{"compound": "C14H14CdN6O3S2", "space_group": "C2/c, No. 15", "method": "HSE06", "calculated energy gap [eV]": 4.00}
{"compound": "Al1 B1 Mn1", "space_group": "C2/m, No. 12", "method": "r2SCAN", "Pugh ratio (K/G)": 1.10, "longitudinal elastic wave velocity (vl) [km s⁻¹]": 8.09, "transverse acoustic velocity [km s⁻¹]": 5.19, "mean sound velocity vm [km s⁻¹]": 5.70, "θD [K]": 777, "κ_min [W/mK]": 2.2}
{"compound": "Ba6 Bi2 N1 O1", "space_group": "Fm-3m, No. 225", "method": "r²SCAN+rVV10", "density of states at the Fermi level with spin-orbit coupling [per eV per atom]": 0.35}
{"compound": "VPd9Ga2", "space_group": "P4/mmm", "method": "r2SCAN", "net spin moment [μB per atom]": 0.00}
{"compound": "Pb2As2O7 (lead pyroarsenate)", "space_group": "C2/m, No. 12", "method": "r2SCAN", "ΔEf [eV per atom]": -1.39}
{"compound": "K1 S2 Sc1", "space_group": "R-3m, No. 166", "method": "r2SCAN", "modulus of rigidity (G) [GPa]": 34.8, "Young's modulus [GPa]": 85.8, "lateral contraction ratio ν": 0.23, "ρ_calc [g/cm3]": 2.68, "hydrostatic bulk modulus [GPa]": 53.6, "universal elastic anisotropy index": 0.41}
{"compound": "C1 La2", "space_group": "Fd-3m, No. 227", "method": "r2SCAN", "per-atom electron population of the occupied La(5d) states": 2.0, "per-atom electron population of the occupied La(4f) states": 0.1, "band center ε_4f − EF of occupied La states [eV]": -1.45, "per-atom electron population of the occupied C(2p) states": 3.1, "band center ε_2p − EF of occupied C states [eV]": -1.71}
{"compound": "Ni3 O6 Pd1", "space_group": "R3, No. 146", "method": "r²SCAN+U", "ΔEf [eV per atom]": -0.90}
{"compound": "Ca1 In7 Mg3", "space_group": "Cmcm, No. 63", "method": "r2SCAN", "N(EF) [per eV per atom]": 0.36}
{"compound": "ErCu2In", "space_group": "Fm-3m", "method": "r2SCAN", "per-atom electron population of the occupied Er(5d) states": 2.5, "band center ε_5d − EF of occupied Er states [eV]": -2.43, "per-atom electron population of the occupied Cu(3d) states": 9.7, "band center ε_3d − EF of occupied Cu states [eV]": -3.12, "per-atom electron population of the occupied In(5s) states": 1.1, "band center ε_5s − EF of occupied In states [eV]": -6.23}
{"compound": "LiGdCr2O8", "space_group": "I-4m2", "method": "r2SCAN", "electron density-of-states effective mass [m_0]": 0.75, "effective density of states at the conduction band edge at 300 K [cm^-3]": 1.6e+19, "energy distance to the next-lowest conduction band with the same spin orientation [eV]": 0.43, "ΔE from CBM to opposite-spin CBM [eV]": 0.08, "hole effective mass mp* [m_0]": 5.2, "m*_DOS,h [m_0]": 5.4}
{"compound": "La1 Se8 Y6", "space_group": "Fm-3m, No. 225", "method": "r²SCAN+rVV10", "imaginary dielectric function ε2 (interband only) at 0.5 eV": 22, "imaginary dielectric function ε2 (interband only) at 0.75 eV": 7.6, "imaginary dielectric function ε2 (interband only) at 1 eV": 3.0, "imaginary dielectric function ε2 (interband only) at 1.25 eV": 1.7, "imaginary dielectric function ε2 (interband only) at 1.5 eV": 1.1, "imaginary dielectric function ε2 (interband only) at 2 eV": 1.4}
{"compound": "Bi1 Gd1 O6 Sr2", "space_group": "P2_1/c, No. 14", "method": "r2SCAN", "CBM effective mass [m_0]": 0.63}
{"compound": "F6 Ge3 O9 Yb4", "space_group": "Cmcm, No. 63", "method": "r2SCAN", "per-atom electron population of the occupied Ge(4p) states": 1.0, "occupied Ge 4p band center relative to the valence band maximum [eV]": -4.09, "per-atom electron population of the occupied O(2p) states": 5.0, "occupied O 2p band center relative to the valence band maximum [eV]": -2.28, "per-atom electron population of the occupied F(2p) states": 5.6, "occupied F 2p band center relative to the valence band maximum [eV]": -3.53}
{"compound": "Co4 Ga1 S8", "space_group": "F-43m, No. 216", "method": "r2SCAN", "CIELAB lightness L*": 70, "a* coordinate in CIELAB color space": -2, "CIE b*": 4, "C* value in CIELAB color space": 4}
{"compound": "Ba1 Ca2 Ir1 O5", "space_group": "Immm, No. 71", "method": "r2SCAN", "unscreened Drude ħω_p [eV]": 2.52, "lowest of the three principal unscreened plasma energies [eV]": 0.14, "lowest bulk plasmon energy [eV]": 2.01, "above-plasmon transparency window width [eV]": 1.90, "fraction of incident sunlight absorbed by an opaque specimen [%]": 71, "T_lum (film thickness 10 nm) [%]": 94}
{"compound": "Au4 Bi1 La2 Sn1", "space_group": "P-3m1, No. 164", "method": "r2SCAN", "V/N [Å³ per atom]": 24.8}
{"compound": "NaInZrBr6", "space_group": "P-31c", "method": "r²SCAN+rVV10", "per-atom electron population of the occupied In(5s) states": 1.9, "occupied In 5s band center relative to the valence band maximum [eV]": -2.50, "per-atom electron population of the occupied In(5p) states": 0.8, "per-atom electron population of the occupied Zr(4d) states": 2.5, "per-atom electron population of the occupied Br(4p) states": 5.4, "occupied Br 4p band center relative to the valence band maximum [eV]": -2.79}
{"compound": "Ti3Cu2In2", "space_group": "Cmmm", "method": "r2SCAN", "logarithmic volume derivative of the magnetic moment": 1.16, "hydrostatic bulk modulus [GPa]": 112}
{"compound": "C8H14CuN4O6", "space_group": "P21", "method": "r²SCAN+rVV10", "ΔEf [eV per atom]": -0.54}
{"compound": "F6 La1 Mo1", "space_group": "C2/m, No. 12", "method": "HSE06", "calculated minimum direct band gap [eV]": 4.61}
{"compound": "C2 Mg1 O6 Rb2", "space_group": "R-3m, No. 166", "method": "r²SCAN shifted to the HSE06 gap", "refractive index n (λ → ∞)": 1.60, "electronic contribution to the dielectric constant": 2.57, "589 nm refractive index": 1.61, "long-wavelength refractive-index anisotropy": 0.141, "refractive-index anisotropy at 589 nm": 0.149, "νd": 73}
{"compound": "Al1 Cr1 F6 In1", "space_group": "C2, No. 5", "method": "HSE06", "calculated minimum direct band gap [eV]": 3.94}
{"compound": "Au3 In4 Pd4", "space_group": "Immm, No. 71", "method": "r2SCAN", "plasma energy [eV]": 5.32, "Fermi-surface rms average of vF [×10⁵ m/s]": 8.45, "ρ0λ product [×10⁻¹⁶ Ω m²]": 15.4, "smallest principal plasma frequency [eV]": 4.80, "maximum plasma frequency [eV]": 6.05, "product of bulk resistivity and mean free path (ρ0λ) along the optimal axis [×10⁻¹⁶ Ω m²]": 12.3}